First-principles data

Task: estimate the GFN1-xTB (tight binding) result for In₂Ga₄AlP₇ [Imm2, No. 44].
Answer: incompressibility 71 GPa